First-principles data

formula, case, theory, remark, "W 4f7/2 binding energy (referenced to the Fermi level, calibrated to one measured line) [eV]", tungsten 4f7/2 core-electron binding energy shift (ΔCEBE) from the same level in the substrate [eV]
uncovered (110) face of tungsten, "surface W atom (bonded to 10 W, and to O of the adsorbate; level with the adsorbate-free surface's top heavy atom; one of 2 alike) beside reacted CO2 (split into CO (on W) and O (on W)), θ = 0.88 nm⁻²", RPBE ΔSCF on r2SCAN+rVV10 geometries, "its lab check passed, but had no case like this; other products may be lower", 31.30, -0.09